At the PBE level, the (001) α-cristobalite-like CO₂ surface in P4₁2₁2 (7.0 Å film) (remark: doubtful: it includes the strain energy of another functional's geometry) shows a surface energy per unit area of -0.4 J m-2.
At the LDA level, the (100) CrB-type CaSi surface (11.2 Å film) (remark: doubtful: it includes the strain energy of another functional's geometry) shows a surface energy per unit area of 1.2 J m-2.
At the SevenNet-0 (machine-learned potential) level, the (010) ordered Hf₀.₅Ti₀.₅Si surface in Pmc2₁ (10.2 Å film) shows a surface energy per unit area of 2.1 J m-2.
According to MACE-MPA-0 (machine-learned potential), the (11-20) ordered GaP₀.₂As₀.₈ surface in R3m (4.0 Å film) has a surface energy per unit area of 0.5 J m-2.
According to PBEsol, the (11-20) CoAuTl₂Al₂ surface in R-3m (8.4 Å film) (remark: doubtful: it includes the strain energy of another functional's geometry) has a surface energy per unit area of 1.1 J m-2.
According to r2SCAN, the (100) ZrSe₂ surface in P2₁/c (19.2 Å film) (remark: doubtful: it includes the strain energy of another functional's geometry) has a surface energy per unit area of 0.5 J m-2.
At the PBEsol level, the (110) TiTaSi₄ surface in F222 (6.2 Å film) shows a surface energy per unit area of 2.8 J m-2.
At the PET-OMat-S (machine-learned potential) level, the (11-20) θ-TaN surface in P-6m2 (10.2 Å film) shows a surface energy per unit area of 2.6 J m-2.
At the revPBE level, the (010) Rb₂Pd₃Se₄ surface in Fddd (5.7 Å film) (remark: doubtful: it includes the strain energy of another functional's geometry) shows a surface energy per unit area of 0.6 J m-2.
According to PBEsol, the (110) CoNiGeSi surface in Pmm2 (8.9 Å film) has a surface energy per unit area of 1.3 J m-2.
At the SevenNet-l3i5 (machine-learned potential) level, the (11-20) HfWC surface in P3m1 (7.7 Å film) shows a surface energy per unit area of 2.9 J m-2.
Experimentally, the (110) surface of GaAs (F-43m) has a surface energy of 0.86 J/m² (zinc-blende, (110) face). At the PBEsol+D3 level, the (110) GaAs surface (10.0 Å film) (remark: doubtful: it includes the strain energy of another functional's geometry) shows a surface energy per unit area of 0.8 J m-2.
At the PBE level, the (100) Ga₃As₂P surface in I-4m2 (8.0 Å film) shows a surface energy per unit area of 0.6 J m-2.
At the MACE-MPA-0 (machine-learned potential) level, the (110) ordered Hf₀.₅Ti₀.₅Si₂ surface in F222 (6.3 Å film) shows a surface energy per unit area of 2.0 J m-2.
At the optB88-vdW level, the (110) LiPdGa₂ surface in Fm-3m (8.8 Å film) (remark: doubtful: it includes the strain energy of another functional's geometry) shows a surface energy per unit area of 0.8 J m-2.
According to PET-OMat-S (machine-learned potential), the (100) surface of PbCdSe2 in Pmn21 (6.1 Å film) has a surface energy per unit area of 0.4 J m-2.